First-principles data

As dangling bond (backed by one Al, one Ga and one In) near the interface of Al$_{2}$O$_{3}$ on As-terminated In$_{0.5}$Ga$_{0.5}$As(001), 1.0 Å into the In0.5Ga0.5As from interface 2, the lower As-terminated (001) face of In0.5Ga0.5As against Al2O3, total charge 0, reaction: As-H + H2O → As-OH + H2 by hybrid DFT (HSE06) (remark: one path at one site in one model; an end point may not be fully relaxed; not checked against measurements) => product-state energy referenced to the isolated neutral passivated defect and gaseous H$_{2}$O 1.21 eV
a Si dangling bond (backed by two O and one Si) near the interface of SiO2 on Si0.75Ge0.25(110) strained to Si, 1.4 Å into the amorphous SiO2 from interface 1, total charge 0, reaction: Si-H + H2O → Si-OH + H2 by hybrid DFT (HSE06) (remark: one path at one site in one model; the products have a lower arrangement; not checked against measurements) => product-state energy referenced to the isolated neutral passivated defect and gaseous H$_{2}$O -0.24 eV
Ge2O≡Si• center near the interface of HfO$_{2}$/SiO$_{2}$ with Si$_{0.75}$Ge$_{0.25}$(001) coherently strained to Si, 0.4 Å into the Si0.75Ge0.25 from interface 4, the lower (001) face of Si0.75Ge0.25 against SiO2, total charge 0, reaction: Si-H + H2O → Si-OH + H2 by r2SCAN+rVV10 (remark: one path at one site in one model; the products have a lower arrangement; not checked against measurements) => product-state energy referenced to the isolated neutral passivated defect and gaseous H$_{2}$O -0.57 eV
SiO2 on Si(001), Si dangling bond (backed by three Si, a model of the Pb1 centre) near the interface, 0.6 Å into the Si from interface 2, total charge 0, reaction: Si-H + H2O → Si-OH + H2 by r2SCAN+rVV10 (remark: one path at one site in one model; the products have a lower arrangement; not checked against measurements) => product-state energy referenced to the isolated neutral passivated defect and gaseous H$_{2}$O -0.27 eV